Within PBEsol, CuCsO (I4/mmm) is found to have a formation energy per atom of -0.97 eV per atom.
Within optB86b-vdW, HfScP₂ (R3̄m) (remark: doubtful: it includes the strain energy of another functional's geometry) is found to have a formation energy per atom of -1.47 eV per atom.
In experiments on Ti2Ni (Fd-3m), the formation enthalpy is -83.68 kJ/mol (298 K). Ti2Ni (Fd-3m) was studied in r2SCAN+rVV10, where its formation energy per atom equals -0.29 eV per atom.
CuYOSe (P4/nmm) was studied in r2SCAN+D3(BJ)-ATM, where its formation energy per atom equals -2.22 eV per atom.
GaAlCuTi₆ (P6̄) was studied in HSE06, where its formation energy per atom equals -0.22 eV per atom.
Within GAM, Y₂OS₂ (P2₁/c) (remark: doubtful: it includes the strain energy of another functional's geometry) is found to have a formation energy per atom of -2.20 eV per atom.
Within HSE06, NiGe₄ (P4/nbm) (remark: doubtful: it includes the strain energy of another functional's geometry) is found to have a formation energy per atom of 0.07 eV per atom.
Within WC, AlInO₃ (Pnma) (remark: doubtful: it includes the strain energy of another functional's geometry) is found to have a formation energy per atom of -2.33 eV per atom.
Zn₂CdSTe₂ (C222) was studied in MACE-MPA-0 (machine-learned potential), where its formation energy per atom equals -0.37 eV per atom.
A sheet of NaTaBr6 (C2/m) (1 layer) was studied in r²SCAN (remark: doubtful: it includes the strain energy of another functional's geometry), where its formation energy per atom equals -1.36 eV per atom.
Within PBEsol, Fe₂USi₂ (I4/mmm) is found to have a formation energy per atom of -0.55 eV per atom.
Within PBEsol, Cu3Au-type Cu₃Pd is found to have a formation energy per atom of -0.10 eV per atom.
Within MS0, Zr2Nb2Fe4AsP3 (Pm) (remark: doubtful: it includes the strain energy of another functional's geometry) is found to have a formation energy per atom of -0.80 eV per atom.
Within mBEEF, Ga₂ZnPd₂Y (P3̄m1) (remark: doubtful: it includes the strain energy of another functional's geometry) is found to have a formation energy per atom of -0.79 eV per atom.
GaIn₂La₆Ge (F222) was studied in PBEsol, where its formation energy per atom equals -0.54 eV per atom.
Within mBEEF, EuIrPt (Imma) (remark: doubtful: it includes the strain energy of another functional's geometry) is found to have a formation energy per atom of -0.77 eV per atom.